Simulation summary

According to r2SCAN+rVV10, triclinic LaGaTe3 [P-1, #2] has a volume of 31.6 Å³/atom.
According to r²SCAN, hexagonal Sc4ZrN2 [P63/mmc, #194] has a volume of 17.1 Å³/atom.
According to r²SCAN, monoclinic KLaNiN2 [C2/m, #12] has a volume of 19.8 Å³/atom.
According to BEEF-vdW, orthorhombic LaPt [Cmcm, #63] (compare: elements) has a formation energy in BEEF-vdW of -1.196 eV per atom and a spread of the formation energy over BEEF-vdW's ensemble of 0.187 eV per atom. In experiments on it, the formation enthalpy is -199 kJ/mol (298 K, high temperature calorimetry).
At the r2SCAN+rVV10 level, trigonal HfZnP [P3m1, #156] shows a density of 8.82 g/cm³, an energy above competing phases of 54 meV/atom, a cohesive energy of 4.89 eV/atom and a states at Fermi level of 0.27 per eV per atom.
According to spin-polarised G0W0@HSE06, YMoO3 [Pnma] has a margin from the conduction edge up to the lowest empty d level by G0W0 from HSE06 of 0.00 eV.
At the HSE level, tetragonal Zn2OS [I-42d, #122] shows a calculated band gap of 2.56 eV. As measured, ZnO0.5S0.5 (alloy) has a band gap of 2.6 eV (films by pulsed laser deposition and ALD).
At the r²SCAN level, monoclinic ScVO4 [P21/c, #14] shows a net magnetic moment of 0.00 μB/atom.